{"compound": "2H-AlN", "system": "Sc–Be complex (ScAl–BeAl), charge +1, spin 1, about C1 symmetry, nucleus: Al with 4 N at 1.86 to 1.89 Å, 1.89 Å from the atom with the most spin", "method": "hybrid DFT (HSE06)", "remark": "the isotropic part lacks core polarization", "principal ²⁷Al hyperfine coupling of smallest magnitude [MHz]": -12.8, "intermediate-magnitude principal component of A(²⁷Al) [MHz]": -14.0, "²⁷Al principal hyperfine constant Aii (largest in magnitude) [MHz]": -14.2}
{"compound": "α-Al2O3", "system": "O–Cl complex (O_i–Cl_O), charge 0, spin 1/2, about C1 symmetry, nucleus: Al with 4 O at 1.77 to 1.85 Å and 1 Cl at 2.28 Å, 2.93 Å from the atom with the most spin", "method": "hybrid DFT (HSE06)", "remark": "this charge is never the stable one; the isotropic part lacks core polarization", "principal ²⁷Al hyperfine coupling of smallest magnitude [MHz]": -13.5, "intermediate-magnitude principal component of A(²⁷Al) [MHz]": -15.9, "²⁷Al principal hyperfine constant Aii (largest in magnitude) [MHz]": -16.5}